At the RPBE level, diffusion of the interstitial O along the Σ3 (112)[1-10] symmetric tilt grain boundary in fluorite CoSi2 (remark: not checked against measurements) shows a defect segregation energy with respect to bulk CoSi₂ (negative = bound) of -1.29 eV.